First-principles data

Within r2SCAN, averaged at 300 K, Ga2GeTe (P-4m2) is found to have a mean hole effective mass m$_h$* of 0.35 m_0.
CdIn2Se4 (I-42m) was studied in r2SCAN+rVV10, averaged at 300 K, where its mean hole effective mass m$_h$* equals 0.65 m_0.
Within r2SCAN+rVV10, averaged at 300 K, orthorhombic Ba$_2$InSbSe$_5$ (Cmc2$_1$) is found to have a mean hole effective mass m$_h$* of 0.68 m_0.
rhombohedral perovskite mercury titanate (R$\bar{3}$c) was studied in r2SCAN+rVV10, averaged at 300 K, where its mean hole effective mass m$_h$* equals 2.74 m_0.
BaSr2SiO (Imma) was studied in r2SCAN, averaged at 300 K, where its mean hole effective mass m$_h$* equals 0.36 m_0.
ScOBr (Pmmn) was studied in r2SCAN, averaged at 300 K, where its mean hole effective mass m$_h$* equals 1.72 m_0.
hexagonal HfNbHS$_4$ (P6$_3$/mmc) was studied in r2SCAN+D4, averaged at 300 K, where its mean hole effective mass m$_h$* equals 0.46 m_0.
Within a calculation of effective masses (r2SCAN on HSE06+D3's structure, without spin-orbit coupling), I-copper tungsten selenide is found to have a mean hole effective mass m$_h$* of 0.92 m_0, a m*$_{DOS}$,e of 2.17 m_0, an electron effective mass in the lightest direction of 1.23 m_0, a heaviest principal electron mass of 1.68 m_0, a CB to CB+1 separation ΔE at the CBM k-point of 0.02 eV and a DOS effective mass m$_d$* for holes of 1.38 m_0.
Within a calculation of effective masses (r2SCAN on HSE06+D3's structure, without spin-orbit coupling), orthorhombic RbAgTe (Pnma) is found to have a mean hole effective mass m$_h$* of 0.46 m_0, a m*$_{DOS}$,e of 0.14 m_0, an electron effective mass in the lightest direction of 0.12 m_0, a heaviest principal electron mass of 0.21 m_0, a CB to CB+1 separation ΔE at the CBM k-point of 0.57 eV and a DOS effective mass m$_d$* for holes of 0.52 m_0.
trigonal zirconium(IV) sulfide (ZrS$_2$) (P$\bar{3}$m1) was studied in a calculation of effective masses (r2SCAN on HSE06+D3's structure, without spin-orbit coupling), where its mean hole effective mass m$_h$* equals 0.65 m_0, its m*$_{DOS}$,e equals 1.88 m_0, its electron effective mass in the lightest direction equals 0.52 m_0, its heaviest principal electron mass equals 1.64 m_0, its CB to CB+1 separation ΔE at the CBM k-point equals 2.59 eV and its DOS effective mass m$_d$* for holes equals 1.51 m_0.
Tl2CaO2 (R-3m) was studied in a calculation of effective masses (r2SCAN on HSE06's structure, without spin-orbit coupling), where its mean hole effective mass m$_h$* equals 0.94 m_0, its m*$_{DOS}$,e equals 1.86 m_0, its electron effective mass in the lightest direction equals 0.45 m_0, its heaviest principal electron mass equals 1.50 m_0, its CB to CB+1 separation ΔE at the CBM k-point equals 0.48 eV and its DOS effective mass m$_d$* for holes equals 3.93 m_0.
Within r2SCAN+rVV10, averaged at 300 K, hexagonal LiBaP (P6$_3$/mmc) is found to have a mean hole effective mass m$_h$* of 0.59 m_0.